an α-In2Se3-type monolayer of Ga2Se3, at +2% biaxial strain, uniform polarization reversal at fixed lattice by r2SCAN+rVV10 (remark: not checked against measurements; rough) -> barrier out of a deeper well on the path 25 meV per 5-atom cell
In2S3 (monolayer, structure type α-In2Se3), fixed-cell homogeneous polarization reversal path at a biaxial strain of -4% by LDA (remark: not checked against measurements; rough) -> barrier out of a deeper well on the path 168 meV per 5-atom cell
α-phase In2Se3 monolayer, fixed-cell homogeneous polarization reversal path at a biaxial strain of -2% by LDA (remark: not checked against measurements; rough) -> barrier out of a deeper well on the path 91 meV per 5-atom cell